Simulation summary

Compound, System, Theory, Remark, "EB(Ge 3d5/2) (adsorbate-free surface E_vac = 0, calibrated to one experimental line) [eV]", Ge 3d5/2 binding energy shift relative to the substrate peak [eV]
p(2×2) asymmetric-dimer reconstruction of clean Ge(100), "surface Ge atom (bonded to 3 Ge, and to C of the adsorbate; 0.5 Å below the adsorbate-free surface's top heavy atom) beside intact adsorbed hexafluorobutadiene, surface coverage 0.78 nm⁻²", PBEsol ΔSCF on r2SCAN+rVV10 geometries, "its lab check passed, but had no case like this; a 3p hole stands in for the 3d one", 34.11, 0.29
"clean, dimerized Si₀.₅Ge₀.₅(100) with p(2x2) dimer buckling", "surface Ge atom (bonded to 2 Si and Ge, and to Hf of the adsorbate; 0.2 Å below the adsorbate-free surface's top heavy atom) beside intact adsorbed Hf(NMe2)4, surface coverage 0.82 nm⁻²", HSE06 ΔSCF on r2SCAN+rVV10 geometries, "its lab check passed, but had no case like this; one random arrangement of the alloy; a 3p hole stands in for the 3d one; a bond of the surface opens", 33.42, -0.52